DFT results

- tetragonal LaBiAl2O6 (#125): HSEsol (remark: doubtful: it includes the strain energy of another functional's geometry) relative energy vs. I-42m ordering 2.631 meV atom⁻¹